Simulation summary

ordered Ge0.5Si2Sn0.5C2 [I-4] | optB88-vdW (remark: doubtful: it includes the strain energy of another functional's geometry) | E_f 0.16 eV atom⁻¹
Cu2PbGeCl6 [R-3] | WC (remark: doubtful: it includes the strain energy of another functional's geometry) | E_f -0.73 eV atom⁻¹
Ga2AlN2Sb [Cm] | PET-OMAD-S (machine-learned potential) | E_f -0.37 eV atom⁻¹
Al3B2P3Sb2 [R3m] | r2SCAN | E_f -0.11 eV atom⁻¹
CoAlSi [F-43m] | HSE06 (remark: doubtful: it includes the strain energy of another functional's geometry) | E_f -0.22 eV atom⁻¹
ZrIrIn5 [P4/mmm] | r²SCAN+SOC | E_f -0.31 eV atom⁻¹
Ti2TaNbC4 [P4mm] | PET-MAD-S 1.6 (machine-learned potential) | E_f -0.92 eV atom⁻¹
HfSi4C5 [Cm] | PBEsol | E_f 0.52 eV atom⁻¹
NiMoP2 [P6_3/mmc] | vdW-DF2 | E_f -0.37 eV atom⁻¹
LaLuCu2O4 [P-3m1] | SevenNet-l3i5+D3(BJ) (machine-learned potential) | E_f -2.33 eV atom⁻¹
ordered Zr0.5Ti0.5S2Br1.5Cl0.5 [P1] | vdW-DF-C09 | E_f -1.46 eV atom⁻¹
MgIrGa [I4mm] | RPA@r²SCAN (remark: doubtful: it includes the strain energy of another functional's geometry) | E_f -0.43 eV atom⁻¹
Al2CO [I-42d] | RPA@r²SCAN | E_f -1.50 eV atom⁻¹
Au4Al3 [I4/mmm] | r²SCAN+SOC | E_f -0.39 eV atom⁻¹
HfCo3Al2 [P4/mmm] | HSE06 | E_f -0.27 eV atom⁻¹
BaAlGaPo4 [I222] | PBEsol | E_f -0.57 eV atom⁻¹
Ta2V2CN3 [Pm] | MACE-MPA-0 (machine-learned potential) | E_f -0.79 eV atom⁻¹
Ag2GaSn [P4/mmm] | LDA | E_f 0.06 eV atom⁻¹
Zr3ScAu4 [I4mm] | rev-vdW-DF2 (remark: doubtful: it includes the strain energy of another functional's geometry) | E_f -0.60 eV atom⁻¹
CsKNaLuF6 [I-4] | PBEsol | E_f -3.30 eV atom⁻¹
Ta2NbWGe2Si6 [I4mm] | HSE06 | E_f -0.36 eV atom⁻¹
Ga2AlB2N5 [Imm2] | SCAN (remark: doubtful: it includes the strain energy of another functional's geometry) | E_f -0.88 eV atom⁻¹
CsCdInBr2Cl4 [C2] | TM | E_f -1.41 eV atom⁻¹
ordered RbNa0.5Li0.5Te [P-4m2] | LDA (remark: doubtful: it includes the strain energy of another functional's geometry) | E_f -1.05 eV atom⁻¹